Calculated properties

rSCAN gives the niobium silicide Nb3Si2 in P4/mbm a DOS near EF (about ±0.4 eV) of 0.540 states/eV per atom.
PBEsol+DMFT predicts that Heusler Co2MnGa in Fm-3m has a max. long-lived d moment (PM state) of 3.243 μ_B and a largest equal-time local magnetic moment of any d shell of 3.464 μ_B.